| Crystal | Symmetry | Case | Method | Result |
|---|---|---|---|---|
| Nb₂HfSi₂(1 0 0) | #127 | 10.2 Å film | r2SCAN | density of states within about 0.2 eV of the Fermi energy 0.700 states/eV per atom |
| InPtMg₂Sr(1 0 0) | #107 | 10.9 Å film | HSE06 | E_vac − E_F 3.20 eV |